Computed values

When ordered Hg0.2Zn0.8S0.2Te0.8 [Cm] is calculated with PBEsol, the calculated widest gap near the Fermi level is 0.621 eV and the calculated gap between filled and empty levels is 0.621 eV.

When Cu2Co3Y [P6/mmm] is calculated with PBEsol, the density of states within about 0.4 eV of the Fermi level is 0.918 states/eV per atom, the spin polarisation near the Fermi level is -50.92 % and the largest spin moment on one atom is 1.334 μB.

We ran HSEsol on a (001)-oriented film of W8Ta2Ti (film thickness ~14 Å, plane indexed on the ordered lattice) and found that its calculated band gap is 0.0 eV.

When an In-for-Sn substitution (In(Sn)) (site 3 of 3) in ordered SnSSe0.75Te0.25 [Cm] (1 out of 8) is calculated with r²SCAN, the substitution energy is 0.1 eV.

When the (101) surface of powellite (calcium molybdate) (d_slab = 4.7 Å) is calculated with HSE06, the electron affinity is 2.2 eV.

When a TaMoVO6(101) slab [P-421m] (d_slab = 8.3 Å) is calculated with HSE12, the calculated band gap is 1.2 eV.

We ran vdW-DF-C09 on the (001) surface of BiGaO3 [P21/c] (11.3 Å film) (remark: doubtful: it includes the strain energy of another functional's geometry) and found that its surface energy is 0.6 J/m2.

When Cs substituting for Ba (site 2 of 2) in Ba3W2O9 [R-3m] (1 in 6) is calculated with PBEsol, the net spin moment of the cell is 1 μB and the largest spin moment on one atom is 0.132 μB.

When a WTa4C5(100) slab [C2/m] (d_slab = 9.0 Å) is calculated with r²SCAN, the mean distance to the nearest neighbour is 2.090 Å, the distance between the film's outermost nuclei is 7.832 Å and the shortest distance between two atoms is 1.990 Å.

We ran PBEsol on a neutral vacancy on the I sublattice (V(I)) (site 2 of 3) in ordered K0.2Na0.8I [Immm] (30-atom cell, chemical potentials of the pure elements) and found that its formation energy is 3.6 eV.

We ran HSE06 on a Zr5HfN5(100) slab [C2/m] (d_slab = 4.8 Å) and found that its density of states within about 0.2 eV of the Fermi level is 0.398 states/eV per atom.

We ran HSE06+D3 on an ultrathin sheet of InAuTe2 [Pccm] (1-layer) and found that its mean distance to the nearest neighbour is 2.642 Å, its height between the outermost atoms is 3.239 Å, its lattice constant a is 6.909 Å and its lattice constant b is 7.242 Å.